amorphous InGaZnO4 (cooled at 270 K/ps), O atom (bonded to 2 In and 2 Zn; 2.91 Å from the defect) at interstitial H (charge +1; as a hydroxyl; nearest metals Zn at 2.5 Å, Ga at 2.6 Å, In at 2.6 Å, Zn at 2.9 Å and In at 3.1 Å) by DFT-r2SCAN (remark: such values missed their lab check; a learned potential made the glass) -> ¹⁷O quadrupole coupling constant (C_Q) 3.11 MHz, quadrupolar asymmetry parameter η_Q 0.74